We ran DFT (r2SCAN) on Ti2Ru (I4/mmm, no. 139) and found that its ΔHf is -0.6 eV per atom.
We ran DFT (r2SCAN) on K3Ta4O12 (Im-3m, no. 229) and found that its volume per atom is 13 Å³/atom.
We ran r2SCAN+rVV10 on the (010) CsPrCdTe3 surface (Cmcm, no. 63) (remark: 4f levels left out) and found that its CBM depth below vacuum (semi-local functional) is 1.46 eV and its ionization potential (semilocal DFT) is 3.07 eV.
We ran DD-RSH-CAM with spin-orbit coupling on K2CdSnO4 (Pmn21, no. 31) and found that its calculated difference between the lowest direct and fundamental band gaps (E_dir − Eg) in DD-RSH-CAM is 0.05 eV.